Computed values

Within HSE06, a complex of a carbon vacancy and a silicon vacancy in 4H-SiC (4H polytype, charge 0, spin 1, on the hexagonal site of Si and the quasi-cubic site of C, about Cs symmetry, nucleus: C with 4 Si at 1.88 to 1.91 Å, 2.97 Å from the atom with the most spin, mean of 2 alike) (remark: the ground state is unsure) is found to have an A(¹³C) principal value (smallest in magnitude) of 4.85 MHz, a middle principal component of the carbon-13 HFC tensor (ordered by magnitude) of 4.97 MHz, a principal ¹³C hyperfine coupling constant of largest magnitude of 9.55 MHz and a core polarisation term of the ¹³C isotropic HFCC of -1.45 MHz.